the reaction AlCpI* → Al(Cp)* + I* on RhAl(110) by non-spin-polarized r²SCAN+rVV10//rev-vdW-DF2 in VASP (remark: the same calculation in rev-vdW-DF2 missed its lab check; these minima needn't be the lowest) → Ea,fwd (from the adjacent pre-TS minimum) 0.119 eV, reverse reaction barrier, Eb,rev, from the minimum reached by downhill relaxation from the TS to the product side 1.202 eV
the reaction AlH(CH3)2Br* → AlH(CH3)Br* + CH3* on Al3Ta(110) by non-spin-polarized r²SCAN+rVV10//rev-vdW-DF2 in VASP (remark: the same calculation in rev-vdW-DF2 missed its lab check; these minima needn't be the lowest) → Ea,fwd (from the adjacent pre-TS minimum) 0.059 eV, reverse reaction barrier, Eb,rev, from the minimum reached by downhill relaxation from the TS to the product side 0.048 eV
AlH2 dissociation into AlH and H on RuAl(100) by non-spin-polarized r²SCAN+rVV10//rev-vdW-DF2 (remark: the same calculation in rev-vdW-DF2 missed its lab check; these minima needn't be the lowest) → Ea,fwd (from the adjacent pre-TS minimum) 1.074 eV, reverse reaction barrier, Eb,rev, from the minimum reached by downhill relaxation from the TS to the product side 0.260 eV
cyclo[C(CH2CH3)CH2CH2CH2CH2CH2]* → cyclo[C(CH2CH3)CH2CH2CH2CH2CH]* + H* on Ru(10-11) by non-spin-polarized r²SCAN+rVV10//rev-vdW-DF2 in VASP (remark: the same calculation in rev-vdW-DF2 missed its lab check; these minima needn't be the lowest) → Ea,fwd (from the adjacent pre-TS minimum) 0.011 eV, reverse reaction barrier, Eb,rev, from the minimum reached by downhill relaxation from the TS to the product side 0.559 eV